{"formula": "CuFeP₂O₇", "sg": "P1, no. 1", "xc": "PBEsol+U", "highest longitudinal-optic (LO) polar mode frequency [cm⁻¹]": 1186}
{"formula": "bismuth zinc vanadium oxide BiZn₂VO₆", "sg": "P-1, no. 2", "xc": "r2SCAN", "highest longitudinal-optic (LO) polar mode frequency [cm⁻¹]": 916}
{"formula": "lanthanum yttrium oxide LaY₇O₁₂", "sg": "C2/c, no. 15", "xc": "r2SCAN", "highest longitudinal-optic (LO) polar mode frequency [cm⁻¹]": 614}
{"formula": "RbGeI₃", "sg": "P2₁2₁2₁, no. 19", "xc": "r2SCAN and r2SCAN+rVV10", "highest longitudinal-optic (LO) polar mode frequency [cm⁻¹]": 172}
{"formula": "K2Cu3Ge5O14", "sg": "P-1", "xc": "r2SCAN and HSE06", "highest longitudinal-optic (LO) polar mode frequency [cm⁻¹]": 927}
{"formula": "strontium cadmium uranium oxide Sr₂CdUO₆", "sg": "P2₁/c, no. 14", "xc": "r2SCAN", "highest longitudinal-optic (LO) polar mode frequency [cm⁻¹]": 662}
{"formula": "MnGa2F6", "sg": "C2/c", "xc": "r2SCAN+U and HSE06", "highest longitudinal-optic (LO) polar mode frequency [cm⁻¹]": 634}
{"formula": "gallium chromium molybdenum oxide GaCrMoO₆", "sg": "P4₂nm, no. 102", "xc": "r2SCAN+U and HSE06", "highest longitudinal-optic (LO) polar mode frequency [cm⁻¹]": 811}
{"formula": "gadolinium tungsten oxide Gd₂W₄O₁₅", "sg": "P2₁/c, no. 14", "xc": "r2SCAN and HSE06", "highest longitudinal-optic (LO) polar mode frequency [cm⁻¹]": 1013}
{"formula": "cesium titanium bromide CsTiBr₃", "sg": "C2/m, no. 12", "xc": "r2SCAN+U+rVV10 and HSE06", "highest longitudinal-optic (LO) polar mode frequency [cm⁻¹]": 257}
{"formula": "rubidium protactinium fluoride Rb₂PaF₇", "sg": "C2/c, no. 15", "xc": "r2SCAN", "highest longitudinal-optic (LO) polar mode frequency [cm⁻¹]": 541}
{"formula": "zirconium nickel ruthenium antimonide Zr₂NiRuSb₂", "sg": "I-42d, no. 122", "xc": "r2SCAN", "highest longitudinal-optic (LO) polar mode frequency [cm⁻¹]": 261}
{"formula": "RbZnPO₄", "sg": "P2₁, no. 4", "xc": "r2SCAN", "highest longitudinal-optic (LO) polar mode frequency [cm⁻¹]": 1142}
{"formula": "ZnPdF6", "sg": "R-3", "xc": "r2SCAN", "highest longitudinal-optic (LO) polar mode frequency [cm⁻¹]": 646}
{"formula": "KV(SO₄)₂", "sg": "C2/m, no. 12", "xc": "r2SCAN+U and HSE06", "highest longitudinal-optic (LO) polar mode frequency [cm⁻¹]": 1297}
{"formula": "CuC₃N₃H₄Br", "sg": "P-1, no. 2", "xc": "r2SCAN and r2SCAN+rVV10", "highest longitudinal-optic (LO) polar mode frequency [cm⁻¹]": 3260}